* ZrBe [Cmcm]: r²SCAN formation energy -0.1 eV/atom
* Br2 Fe1 O2 Tl1 [#25]: r2SCAN+U+rVV10 formation energy -0.9 eV/atom
* Ge4 La3 Pt2 Rh2 [#71]: r²SCAN formation energy -1.1 eV/atom
* Cl6 K1 Rb2 Tl3 [#12]: r2SCAN+rVV10 formation energy -1.7 eV/atom
* As7 Nd2 Ni12 [#174]: r²SCAN formation energy -0.5 eV/atom
* O6 Ra2 Re1 Zn1 [#225]: r²SCAN formation energy -2.3 eV/atom
* La1 Rh2 Sn2 [#139]: r²SCAN formation energy -0.8 eV/atom
* Na2 O7 Pu2 [#12]: r2SCAN+U formation energy -2.6 eV/atom